First-principles data

ordered Hg0.75Zn0.25S in Amm2, #38, atomic ordering with Ima2 symmetry by LDA+U (remark: doubtful: it includes the strain energy of another functional's geometry) -> relative energy vs. P-43m ordering 13.49 meV/atom
ordered Hg0.25Zn0.75S in Amm2, #38, atomic ordering with Ima2 symmetry by HSE06 -> relative energy vs. P-43m ordering 7.555 meV/atom
Cu3 S4 Sb1 in Amm2, #38, atomic ordering with Ima2 symmetry by SevenNet-l3i5 (machine-learned potential) (remark: doubtful: a label or description may not fit the structure that was computed) -> relative energy vs. P-43m ordering 55.26 meV/atom
ScB3N4 in Amm2, Ima2 order by OFR2 (remark: doubtful: a label or description may not fit the structure that was computed) -> relative energy vs. P-43m ordering -187.5 meV/atom